First-principles data

At the transition-state theory on RPBE with r2SCAN+rVV10's prefactor level, a single Si adatom on Cu(100) (remark: the same calculation in r2SCAN+rVV10 missed its lab check on barriers) shows a rate per path of hopping in the easiest direction (25 °C) of 0.017 s⁻¹, a rate per path of hopping in the easiest direction (100 °C) of 14 s⁻¹, a rate per path of hopping in the easiest direction (250 °C) of 33000 s⁻¹ and a rate per path of hopping in the easiest direction (400 °C) of 2.4e+06 s⁻¹.

According to transition-state theory on r2SCAN+rVV10, an aluminum adatom on ruthenium (0001) (remark: this method missed its lab check on barriers; the program warned about an electronic state) has a rate per path of hopping in the easiest direction (25 °C) of 1.7e+09 s⁻¹, a rate per path of hopping in the easiest direction (100 °C) of 7.9e+09 s⁻¹, a rate per path of hopping in the easiest direction (250 °C) of 4.6e+10 s⁻¹ and a rate per path of hopping in the easiest direction (400 °C) of 1.2e+11 s⁻¹.